Calculated properties

With r2SCAN, we obtain for orthorhombic MgZn (Pmma) an average DOS within approximately ±0.2 eV of the Fermi level of 0.261 states/eV per atom and an avg. Fermi velocity v_F of 10.22 10⁵ m/s. Calculations on trigonal Mo₂SSe₃ (P3m1) with HSE06 yield a computed bandgap energy of 1.15 eV. Calculations on hexagonal YFeO₃ (P6₃/mmc) (ferromagnetic configuration) with TPSS yield an average DOS within approximately ±0.2 eV of the Fermi level of 0.473 states/eV per atom, a spin polarization near the Fermi level of 30.12 % and a maximum local spin moment of 3.806 Bohr magnetons. With PBE, we obtain for tetragonal CoAgAl₂ (P4/mmm) an E_form of -0.32 eV atom⁻¹.